Calculated properties

ωB97M-V//ωB97X-D3(BJ) gives the electron-impact fragmentation of TiOCl gas into the cation TiCl⁺ and the atomic anion O⁻ (remark: not checked against measurements; unsure, as CCSD(T) disagrees) a thermochemical threshold energy at 0 K of 12.32 eV.
rev-vdW-DF2 gives an ordered monolayer of the silanetriol C11H24O3Si (O-H* + R-Si(OH)3 → O-Si(OH)2R* + H2O, R = undec-10-enyl) on hydroxylated α-quartz SiO2(0001) (9.7 geminal silanols/nm²) (4.87 molecules per nm², 1 per cell) (remark: this kind of calculation missed its lab check; such changes were mostly too negative; the silanes aren't cross-linked; includes a rearrangement of the surface) a change in work function on coating (the step in the vacuum level, with no band bending) of -1.02 eV.